Simulation summary

transition-state theory on r2SCAN+rVV10 gives the reaction O-H* + Si(nPr)Cl3 → O-SiCl3* + C3H8 (first ligand exchange) on SiO2(101) surface (α-cristobalite) bearing 4.9 OH/nm² as single silanols (surface cell area 1.63 nm²) (remark: this method missed its lab check on barriers) a log10 of the number of barrier crossings per second per free site from the gas at 1 Torr, 100 °C of -18.5, a log10 of the number of barrier crossings per second per free site from the gas at 1 Torr, 200 °C of -14.8, a log10 of the number of barrier crossings per second per free site from the gas at 1 Torr, 300 °C of -12.4, a log10 of the number of barrier crossings per second per free site from the gas at 1 Torr, 400 °C of -10.7, a log10 k (s⁻¹) for barrier crossing from the adsorbed state, 100 °C of -12.9 and a log10 k (s⁻¹) for barrier crossing from the adsorbed state, 200 °C of -7.8.
transition-state theory on r2SCAN+rVV10 predicts that the etch step (*N)2(*NH)SiH + HF(g) → (*N)2(*NH)SiF + H2(g) (HF replacing H) on β-Si3N4(0001) slab capped with 6.0 NH2/nm² and 6.0 NH/nm² (1.50 nm² supercell) (remark: this method missed its lab check on barriers) has a decadic logarithm of the barrier-crossing frequency per vacant site in s⁻¹ from the gas at 1 Torr and 25 °C of -13.1, a decadic logarithm of the barrier-crossing frequency per vacant site in s⁻¹ from the gas at 1 Torr and 250 °C of -6.3, a decadic logarithm of the barrier-crossing frequency per vacant site in s⁻¹ from the gas at 1 Torr and 600 °C of -2.5, a log₁₀ of the surface reaction rate constant k (s⁻¹) from the adsorbed state at 25 °C of -12.8, a log₁₀ of the surface reaction rate constant k (s⁻¹) from the adsorbed state at 250 °C of -1.8 and a log₁₀ of the surface reaction rate constant k (s⁻¹) from the adsorbed state at 600 °C of 4.1.
transition-state theory on HSE06-D3(BJ)//r2SCAN+rVV10 with a CCSD(T) cluster correction gives the etch step H2O2(g) → H2O (near the surface, with no covalent bond to it) + O (on its neighbour Si and the site's own Si), with the surface's Si-Si (the named bond) parted (the first reaction of H2O2 near the Si-Si back bond of (*Si)2SiF2; once the site has reacted with 1 HF) on Si(100)-(2×1), with one H on each dimer atom (1.18 nm² cell) (remark: r2SCAN+rVV10 missed its lab check on barriers; another bond may react more easily) a common logarithm of the reaction frequency per free site in s⁻¹ at 25 °C, gas supplied at 1 Torr of -8.6, a common logarithm of the reaction frequency per free site in s⁻¹ at 250 °C, gas supplied at 1 Torr of -4.0, a common logarithm of the reaction frequency per free site in s⁻¹ at 600 °C, gas supplied at 1 Torr of -1.4, a log10 k (k in s⁻¹) at 25 °C, starting from the adsorbed state of -2.4, a log10 k (k in s⁻¹) at 250 °C, starting from the adsorbed state of 3.8 and a log10 k (k in s⁻¹) at 600 °C, starting from the adsorbed state of 7.1.
transition-state theory on RPBE//r2SCAN+rVV10 predicts that the ligand transfer F* + SiCl4 → Cl* + SiFCl3, which hands Cl to a top Al atom (originally bonded to 3 O and 3 F; already with 1 Cl in place of as many F) on fluorinated α-Al2O3(0001) with 15.3×10¹⁴ F/cm² (surface unit cell of 1.37 nm²) (remark: r2SCAN+rVV10 missed its lab check on barriers; a higher saddle may lie on the way; a surface atom is also pulled from its site) has a common logarithm of the reaction frequency per free site in s⁻¹ at 150 °C, gas supplied at 1 Torr of -21.3, a common logarithm of the reaction frequency per free site in s⁻¹ at 250 °C, gas supplied at 1 Torr of -16.8 and a common logarithm of the reaction frequency per free site in s⁻¹ at 350 °C, gas supplied at 1 Torr of -13.7.
transition-state theory on HSE06-D3(BJ)//r2SCAN+rVV10 predicts that the reaction GeH4(g) → GeH3* + H* (dissociative adsorption) at the two atoms of one dimer (bare Ge and bare Ge) on clean (001) surface of silicon with 2×1 periodicity (surface cell area 2.36 nm²) (remark: r2SCAN+rVV10 missed its lab check on barriers) has a log10 of the number of barrier crossings per second per free site from the gas at 1 Torr, 400 °C of 1.7, a log10 of the number of barrier crossings per second per free site from the gas at 1 Torr, 600 °C of 2.1, a log10 of the number of barrier crossings per second per free site from the gas at 1 Torr, 800 °C of 2.4, a log10 of the number of barrier crossings per second per free site from the gas at 1 Torr, 1000 °C of 2.6, a log10 k (s⁻¹) for barrier crossing from the adsorbed state, 400 °C of 7.4 and a log10 k (s⁻¹) for barrier crossing from the adsorbed state, 600 °C of 8.6.
transition-state theory on r2SCAN+rVV10 predicts that the reaction CH3(g) + H* → CH4(g) (abstraction by a radical) at a surface C atom on H-covered diamond(111) (0.88 nm² cell) (remark: this method missed its lab check on barriers) has a log10 of the number of barrier crossings per second per free site from the gas at 1 Torr, 700 °C of 2.6, a log10 of the number of barrier crossings per second per free site from the gas at 1 Torr, 900 °C of 2.9 and a log10 of the number of barrier crossings per second per free site from the gas at 1 Torr, 1100 °C of 3.1.
transition-state theory on HSE06-D3(BJ)//r2SCAN+rVV10 predicts that the reaction SiCl2(g) + H* → SiHCl2* (insertion in a surface bond) at a surface Si atom at a step's edge on stepped H-terminated 4H-SiC(000-1) surface with bilayer-high steps (surface cell area 2.62 nm²) (remark: not checked against measurements) has a log10 of the number of barrier crossings per second per free site from the gas at 1 Torr, 1100 °C of 1.4, a log10 of the number of barrier crossings per second per free site from the gas at 1 Torr, 1350 °C of 1.5, a log10 of the number of barrier crossings per second per free site from the gas at 1 Torr, 1600 °C of 1.7, a log10 k (s⁻¹) for barrier crossing from the adsorbed state, 1100 °C of 8.9, a log10 k (s⁻¹) for barrier crossing from the adsorbed state, 1350 °C of 9.4 and a log10 k (s⁻¹) for barrier crossing from the adsorbed state, 1600 °C of 9.8.
transition-state theory on ωB97M-V//r2SCAN+rVV10 predicts that the reaction Al(CH3)3(g) + H* → Al(CH3)2* + CH4(g) (exchange with a surface group; the molecule's C atom bonds to the surface group's H atom, and the rest of the molecule stays on the surface) at a surface Al atom on AlN(0001):H (0.75 ML H coverage, 1.00 nm² surface cell) (remark: not checked against measurements; other bonds change too) has a log10 of the number of barrier crossings per second per free site from the gas at 1 Torr, 1100 °C of -2.2, a log10 of the number of barrier crossings per second per free site from the gas at 1 Torr, 1350 °C of -1.9 and a log10 of the number of barrier crossings per second per free site from the gas at 1 Torr, 1600 °C of -1.6.
transition-state theory on HSE06-D3(BJ)//r2SCAN+rVV10 predicts that the ligand transfer F* + Si(CH3)4 → CH3* + SiF(CH3)3, which hands CH3 to a top Zr atom (originally bonded to 5 F and 3 O) on F-terminated m-ZrO2(-111) (18.0 F nm⁻²) (surface unit cell of 1.33 nm²) (remark: r2SCAN+rVV10 missed its lab check on barriers; a higher saddle may lie on the way; a lower path may exist; other bonds change too; the products lie above the transition state; the starting site has a lower form; the surface is metastable, as it has a lower form) has a common logarithm of the reaction frequency per free site in s⁻¹ at 150 °C, gas supplied at 1 Torr of -13.2, a common logarithm of the reaction frequency per free site in s⁻¹ at 250 °C, gas supplied at 1 Torr of -10.6, a common logarithm of the reaction frequency per free site in s⁻¹ at 350 °C, gas supplied at 1 Torr of -8.8, a log10 k (k in s⁻¹) at 150 °C, starting from the adsorbed state of -8.0, a log10 k (k in s⁻¹) at 250 °C, starting from the adsorbed state of -4.5 and a log10 k (k in s⁻¹) at 350 °C, starting from the adsorbed state of -2.0.
transition-state theory on r2SCAN+rVV10 gives the etch step Cl2(g) → Cl (held as an anion, near the surface but with no covalent bond to it) + Cl (on 1 S) (Cl2 breaking its Cl-Cl bond) on monolayer WS2 (surface unit cell of 1.39 nm²) (remark: not checked against measurements) a common logarithm of the reaction frequency per free site in s⁻¹ at 25 °C, gas supplied at 1 Torr of -18.6, a common logarithm of the reaction frequency per free site in s⁻¹ at 250 °C, gas supplied at 1 Torr of -9.4, a common logarithm of the reaction frequency per free site in s⁻¹ at 600 °C, gas supplied at 1 Torr of -4.4, a log10 k (k in s⁻¹) at 25 °C, starting from the adsorbed state of -12.5, a log10 k (k in s⁻¹) at 250 °C, starting from the adsorbed state of -1.9 and a log10 k (k in s⁻¹) at 600 °C, starting from the adsorbed state of 3.8.
transition-state theory on rev-vdW-DF2//r2SCAN+rVV10 gives the ligand transfer O* + CCl4 → O-CCl3* + Cl*, which hands Cl to a top In atom (originally bonded to 5 O) on In2O3 (bixbyite), (111) surface, no adsorbates (surface unit cell of 1.78 nm²) (remark: not checked against measurements; a lower path may exist; the ligand ends on another atom) a common logarithm of the reaction frequency per free site in s⁻¹ at 150 °C, gas supplied at 1 Torr of 2.6, a common logarithm of the reaction frequency per free site in s⁻¹ at 250 °C, gas supplied at 1 Torr of 2.6, a common logarithm of the reaction frequency per free site in s⁻¹ at 350 °C, gas supplied at 1 Torr of 2.6, a log10 k (k in s⁻¹) at 150 °C, starting from the adsorbed state of 6.5, a log10 k (k in s⁻¹) at 250 °C, starting from the adsorbed state of 7.8 and a log10 k (k in s⁻¹) at 350 °C, starting from the adsorbed state of 8.7.
transition-state theory on rev-vdW-DF2//r2SCAN+rVV10 gives the reaction O-H* + GaMe3 → O-GaMe2* + CH4 (first ligand exchange) on hydroxylated β-Ga2O3(010), with 5.8 terminal OH and 5.8 bridging OH per nm² (1.37 nm² cell) (remark: r2SCAN+rVV10 missed its lab check on barriers) a log10 of the number of barrier crossings per second per free site from the gas at 1 Torr, 100 °C of 1.5, a log10 of the number of barrier crossings per second per free site from the gas at 1 Torr, 200 °C of 1.0, a log10 of the number of barrier crossings per second per free site from the gas at 1 Torr, 300 °C of 0.8, a log10 of the number of barrier crossings per second per free site from the gas at 1 Torr, 400 °C of 0.7, a log10 k (s⁻¹) for barrier crossing from the adsorbed state, 100 °C of 4.3 and a log10 k (s⁻¹) for barrier crossing from the adsorbed state, 200 °C of 6.2.
transition-state theory on r2SCAN+rVV10 predicts that the reaction Ga(CH3)3(g) → Ga(CH3)2* + CH3* (dissociative adsorption) at two atoms of one trimer (bare As and bare As) on clean (111)B surface of GaAs with 2×2 reconstruction (surface cell area 1.66 nm²) (remark: this method missed its lab check on barriers) has a log10 of the number of barrier crossings per second per free site from the gas at 1 Torr, 400 °C of -6.7, a log10 of the number of barrier crossings per second per free site from the gas at 1 Torr, 550 °C of -5.3, a log10 of the number of barrier crossings per second per free site from the gas at 1 Torr, 700 °C of -4.4, a log10 k (s⁻¹) for barrier crossing from the adsorbed state, 400 °C of 1.8, a log10 k (s⁻¹) for barrier crossing from the adsorbed state, 550 °C of 3.8 and a log10 k (s⁻¹) for barrier crossing from the adsorbed state, 700 °C of 5.1.
transition-state theory on HSE06-D3(BJ)//r2SCAN+rVV10 gives the etch step *Hf + *OH + HCl(g) → *Hf-Cl + H2O(g) (HCl turning OH into H2O) on aminated monoclinic HfO2(001), with 3.8 bridging NH2 and 3.8 bridging OH per nm² (surface unit cell of 1.06 nm²) (remark: not checked against measurements; the products lie above the transition state; the surface is metastable, as it has a lower form) a common logarithm of the reaction frequency per free site in s⁻¹ at 250 °C, gas supplied at 1 Torr of 4.5, a common logarithm of the reaction frequency per free site in s⁻¹ at 600 °C, gas supplied at 1 Torr of 3.7, a log10 k (k in s⁻¹) at 25 °C, starting from the adsorbed state of 10.8, a log10 k (k in s⁻¹) at 250 °C, starting from the adsorbed state of 11.3 and a log10 k (k in s⁻¹) at 600 °C, starting from the adsorbed state of 11.5.
transition-state theory on rev-vdW-DF2//r2SCAN+rVV10 gives the reaction BH3(g) → BH2* + H* (dissociative adsorption; BH2 goes to the Ge rest atom and H to the Ge adatom) at an adatom and the nearest rest atom (bare Ge and bare Ge) on clean germanium (111) surface with a 2×2 array of adatoms (surface cell area 1.66 nm²) (remark: r2SCAN+rVV10 missed its lab check on barriers; other bonds change too) a log10 of the number of barrier crossings per second per free site from the gas at 1 Torr, 300 °C of 2.4, a log10 of the number of barrier crossings per second per free site from the gas at 1 Torr, 400 °C of 2.4, a log10 of the number of barrier crossings per second per free site from the gas at 1 Torr, 500 °C of 2.4, a log10 k (s⁻¹) for barrier crossing from the adsorbed state, 300 °C of 2.8, a log10 k (s⁻¹) for barrier crossing from the adsorbed state, 400 °C of 4.2 and a log10 k (s⁻¹) for barrier crossing from the adsorbed state, 500 °C of 5.2.
transition-state theory on RPBE//r2SCAN+rVV10 predicts that the reaction N2H4(g) → N2H3* + H* (dissociative adsorption; N2H3 goes to the Ga rest atom and H to the Ga adatom) at an adatom and the nearest rest atom (bare Ga and bare Ga) on clean GaN(0001)-2×2 with Ga adatoms (1.05 nm² cell) (remark: r2SCAN+rVV10 missed its lab check on barriers) has a log10 of the number of barrier crossings per second per free site from the gas at 1 Torr, 1100 °C of 1.7, a log10 k (s⁻¹) for barrier crossing from the adsorbed state, 700 °C of 8.7, a log10 k (s⁻¹) for barrier crossing from the adsorbed state, 900 °C of 9.5 and a log10 k (s⁻¹) for barrier crossing from the adsorbed state, 1100 °C of 10.1.
transition-state theory on ωB97M-V//r2SCAN+rVV10 gives the reaction SiH4(g) + Cl* → H* + SiH3Cl(g) (exchange with a surface group; the two bonds swap partners) at a surface Sn atom next to Ge on (2×1) phase of Cl-covered Ge(001) (surface cell area 2.56 nm²) (remark: not checked against measurements) a log10 of the number of barrier crossings per second per free site from the gas at 1 Torr, 300 °C of -8.6, a log10 of the number of barrier crossings per second per free site from the gas at 1 Torr, 400 °C of -6.9, a log10 of the number of barrier crossings per second per free site from the gas at 1 Torr, 500 °C of -5.6, a log10 k (s⁻¹) for barrier crossing from the adsorbed state, 300 °C of -0.8 and a log10 k (s⁻¹) for barrier crossing from the adsorbed state, 400 °C of 1.1.